{"formula": "CoO5Ra4", "sg": "P4/nmm", "xc": "DFT-r2SCAN", "volume per atom [Å3/atom]": 20.4}